Simulation summary

When FeW2 (I4/mcm) is calculated with r2SCAN meta-GGA, the perceptual lightness L* is 81, the CIELAB a* is 0.00, the CIELAB yellow-blue coordinate b* is 3 and the metric chroma C*_ab is 3.

When AlV3C (Pnma) is calculated with r2SCAN meta-GGA, the ω_p is 2.09 eV, the v_F,rms is 1.66 ×10⁵ m/s, the resistivity–mean free path product (ρλ) is 21.1 ×10⁻¹⁶ Ω m², the smallest intraband plasma frequency is 1.42 eV, the largest principal value of ω_p is 2.65 eV and the resistivity–mean free path product along the best axis is 14.6 ×10⁻¹⁶ Ω m².

We ran r2SCAN meta-GGA on Sc2SbSe (Pmmn) and found that its resistivity–mean free path product along the worst axis is 30.5 ×10⁻¹⁶ Ω m².

When ReRb2Br2Cl4 (I4/mmm) is calculated with r2SCAN+rVV10, the density of states effective mass for electrons is 3.6 m_0, the N_C (300 K) is 1.7e+20 per cm³, the energy difference from the first conduction band to the next with the same spin is 0.04 eV, the hole eff. mass is 2.4 m_0, the hole DOS effective mass is 3.4 m_0 and the valence band effective density of states N_v at room temperature is 1.6e+20 per cm³.

When GaPtCa2O6 (P2_1/c) is calculated with r2SCAN meta-GGA, the abs(C_Q) for Ga is 4.63 MHz and the highest zero-field quadrupole resonance frequency of the Ga nuclei is 2.41 MHz.

When RhNbS4 (Pmn2_1) is calculated with r2SCAN+rVV10 shifted to the HSE06 gap, the calculated optical absorption onset relative to E_g is 0.06 eV, the E_onset (direct absorption, α = 10/μm) is 0.95 eV, the absorption coefficient at 589 nm from direct transitions is 6.9 per μm and the photovoltaic efficiency limit of a 0.5 μm film from direct optical transitions is 26.4 %.

When Bi9Al4Ba7 (Pmmn) is calculated with r2SCAN+rVV10, the enthalpy of formation is -0.83 eV atom⁻¹.

We ran r2SCAN meta-GGA on GaZnNb4C2 (P-6m2) and found that its Bader volume averaged over Nb sites is 13.9 Å^3, its Bader volume averaged over Zn sites is 18.8 Å^3, its Bader volume averaged over Ga sites is 19.5 Å^3 and its Bader volume averaged over C sites is 11.1 Å^3.